Computed values

TiNbNi2Zn2, thin (10-10)-oriented layer, about 15 Å thick, with Co for the outermost Ni / GGA-PBEsol / work function Φ: 4.8 eV
Ti2Fe3Pt4(001) surface (C2/m), 23.0 Å film / BEEF-vdW (remark: doubtful) / work function Φ: 4.5 eV
LaPdHg(10-10) surface (P-62m), 13.4 Å film / SCAN+rVV10 / work function Φ: 3.2 eV
Pd4NiIn5 (P4/mmm), (110) surface, 9.0 Å film / HSE / work function Φ: 4.5 eV
AuAgCu2 (Pmmm), (110) surface, 8.8 Å film / mTASK / work function Φ: 4.3 eV
VPt2S4Te2 (C2/m), atomically thin sheet, 2 layers / MS0 (remark: doubtful: the cells may differ in a second way, such as a distortion that only some of them made, so their differences needn't come from the stated change) / work function Φ: 5.0 eV
HfZrNb2N4(11-20) surface (P3m1), 7.6 Å film / GGA-PBEsol / work function Φ: 3.9 eV
LaRuPdSi2(100) surface (I-4m2), 8.2 Å film / r²SCAN / work function Φ: 4.0 eV